DFT results

clean GaN(10-10) surface, recoil ejection of N from the surface, outermost N atom with 3 N-Ga bonds to the surface, 8.135 eV recoil along the outward surface normal, 0.99 nm² cell, 0 K, single trajectory by r2SCAN molecular dynamics -> magnetisation integrated within the N's atomic spheres at t = 68.63 fs 1.84 μB, magnetisation integrated within the N's atomic spheres at t = 87.64 fs 1.89 μB